Simulation summary

Calculations on the (0001) surface of VSn2 (#181) (7.3 Å film) with HSE yield a density of states N(E) averaged over approximately E_F ± 0.2 eV of 0.392 states/eV per atom, a spin polarization near the Fermi level of -38.21 % and a maximum atom-resolved spin moment of 2.739 μB.
With GGA-PBEsol, we obtain for a (110) film of Rh5Ni (about 8 Å thick ({100} on the underlying cubic axes), with Pt for the outermost Ni) a density of states N(E) averaged over approximately E_F ± 0.2 eV of 1.927 states/eV per atom.
Calculations on the (100) surface of BaPt2As2 (#139) (4.5 Å film) with r²SCAN+SOC yield a density of states N(E) averaged over approximately E_F ± 0.2 eV of 0.775 states/eV per atom.
With v2-sregTM, we obtain for the (100) surface of CaCo2SiP (#107) (7.6 Å film) a density of states N(E) averaged over approximately E_F ± 0.2 eV of 0.765 states/eV per atom.
Calculations on CoNi2Cu2Al5 (#99) with GGA-PBEsol yield a density of states N(E) averaged over approximately E_F ± 0.2 eV of 0.340 states/eV per atom and a maximum atom-resolved spin moment of 0.455 μB.
Calculations on a sheet of TaSeTe (P3m1) (1 layer) with TM yield a density of states N(E) averaged over approximately E_F ± 0.2 eV of 0.721 states/eV per atom.
Calculations on Pd4Te (Fdd2) with r²SCAN yield a density of states N(E) averaged over approximately E_F ± 0.2 eV of 0.629 states/eV per atom.
Calculations on the (110) surface of MgLa2Al (#225) (8.1 Å film) with HSE (remark: doubtful) yield a density of states N(E) averaged over approximately E_F ± 0.2 eV of 0.738 states/eV per atom.
With r²SCAN, we obtain for the (10-10) surface of SrCu3 (#194) (10.8 Å film) (remark: doubtful) a density of states N(E) averaged over approximately E_F ± 0.2 eV of 0.457 states/eV per atom.
With GGA-PBEsol, we obtain for the (11-20) surface of Au3Ag2In4 (#156) (6.7 Å film) (remark: doubtful) a density of states N(E) averaged over approximately E_F ± 0.2 eV of 0.468 states/eV per atom.
With GGA-PBEsol, we obtain for the (11-20) surface of TaRuGe (#187) (10.6 Å film) a density of states N(E) averaged over approximately E_F ± 0.2 eV of 0.836 states/eV per atom.
With HISS, we obtain for the (010) surface of YNb2O6 (#12) (3.8 Å film) a density of states N(E) averaged over approximately E_F ± 0.2 eV of 0.239 states/eV per atom.